First-principles data

formula  space group  method  result
cesium lead palladium bromide (CsPb2PdBr8)  P-1, triclinic  r2SCAN+rVV10  field gradient Vzz (Cs) 5.25 ×10²¹ V/m²; field gradient's asymmetry (Cs) 0.88; quadrupole coupling size (Cs) 0.436 MHz; highest NQR line (Cs) 0.086 MHz; field gradient Vzz (Pb) 13.8 ×10²¹ V/m²; field gradient's asymmetry (Pb) 0.91
Sc-Rh-Pd-Ga compound Sc2RhPdGa4  Amm2, orthorhombic  DFT (r2SCAN)  field gradient Vzz (Rh) 3.98 ×10²¹ V/m²; field gradient's asymmetry (Rh) 0.56; field gradient Vzz (Pd) 5.15 ×10²¹ V/m²; field gradient's asymmetry (Pd) 0.30; quadrupole coupling size (Pd) 82.2 MHz; highest NQR line (Pd) 24.2 MHz
thallium magnesium indium chloride (TlMg2In2Cl7)  C2/m, monoclinic  r2SCAN+rVV10  field gradient Vzz (Tl) 0.88 ×10²¹ V/m²; field gradient's asymmetry (Tl) 0.31; field gradient Vzz (Mg) -0.31 ×10²¹ V/m²; field gradient's asymmetry (Mg) 0.02; quadrupole coupling size (Mg) 1.50 MHz; highest NQR line (Mg) 0.451 MHz
Ce2OBr3  C2/m  r2SCAN+rVV10  field gradient Vzz (O) 0.35 ×10²¹ V/m²; field gradient's asymmetry (O) 0.60; quadrupole coupling size (O) 0.217 MHz; highest NQR line (O) 0.061 MHz